PET-OMat-S (machine-learned potential) predicts that CrMoP2 in P-6m2 (P-6m2 order with 19% unlike pairs) has a relative energy taking the P-6m2 atomic ordering with 12% unlike-species pairs as zero of -2.786 meV/atom.